DFT-PBEsol gives triclinic Li8SeS3O16 (P1) an energy of mixing from Li2SO4 and Li2SeO4 in the P21/c structure of 1.753 meV/atom.

DFT-PBE gives triclinic Li4SeSO8 (P-1) (remark: doubtful: it includes the strain energy of another functional's geometry) an energy of mixing from Li2SO4 and Li2SeO4 in the P21/c structure of 3.075 meV/atom.